Computed values

When MoCl5 adsorbed on a full inhibitor layer of aniline (bound by aniline → C6H6N* + H*; 1.4 per nm²), less one molecule per cell, on dried amorphous SiO2, with strained, exposed Si and 1.4 free OH per nm² (1.45 nm² cell, gas at 10 Pa) is calculated with transition-state theory on r2SCAN+rVV10 (remark: not checked against measurements; one patch of a glass that a learned potential made; the slab has a lower form; with estimated vibrations), the log10(equilibrium coverage) of the molecularly adsorbed species at 400 °C, as a fraction of sites and with reactions neglected is -6.7.

We ran transition-state theory on HSE06-D3(BJ)//r2SCAN+rVV10 on tris(dimethylamino)silane adsorbed on NH2/NH-terminated amorphous Si3N4 (4.3 NH2/nm², 4.3 NH/nm²) (10 Pa gas pressure, 1.16 nm² cell) (remark: not checked against measurements; one patch of a glass that a learned potential made; the reference surface relaxed to a lower form; the slab has a lower form) and found that its log10(equilibrium coverage) of the molecularly adsorbed species at 250 °C, as a fraction of sites and with reactions neglected is -6.2.

We ran transition-state theory on optB88-vdW//r2SCAN+rVV10 on MoCl5 adsorbed on a full inhibitor layer of acetic acid (bound by AcOH → C2H3O2* + ½ H2; 7.4 per nm²) on bare W(110) (1.48 nm² cell, gas at 10 Pa) (remark: not checked against measurements; each molecule is taken to wait as the bound ion; the adsorbed precursor is ionized, so this holds only at about one per cell; with estimated vibrations) and found that its log10(equilibrium coverage) of the molecularly adsorbed species at 400 °C, as a fraction of sites and with reactions neglected is -1.3.